the aqueous reaction Si(OH)2(OSiH3)(CH2CH3) + H3PO4 → Si(OH)2(CH2CH3)(OP(O)(OH)2) + SiH3(OH), undissociated molecules at 1 mol/L in pure water, no explicit solvent; PBE0-D3(BJ)/SMD//B3LYP-D4 (remark: checked against only a few measurements); ΔG_rxn at 25 °C: 6.0 kJ mol⁻¹
oxygen interstitial defect in a-In-Zn-O, In/Zn = 2/1, charge -1, with O bonded to Zn at 1.99 Å, In at 2.23 Å, In at 2.26 Å, In at 2.29 Å; r²SCAN (remark: a learned potential made the glass; a lower form of another sort isn't counted); q_Bader of that O: -1.13 e
gas-phase reaction CO2 → CO + O; r2SCAN-D4//PBE0-D3(BJ) (remark: not checked against measurements); ΔrH(298 K): 570.4 kJ mol⁻¹
amorphous In-Ga-Zn oxide (In:Ga:Zn = 1:4:1), O atom (bonded to 2 Ga and 1 Zn; 3.84 Å from the defect) at interstitial H (charge +1; as a hydroxyl; nearest metals Ga at 2.5 Å, Zn at 2.5 Å, In at 3.0 Å, Ga at 3.4 Å and In at 3.4 Å); HSE06 on r2SCAN geometries (remark: such values missed their lab check; a learned potential made the glass); oxygen-17 quadrupolar coupling C_Q: 5.87 MHz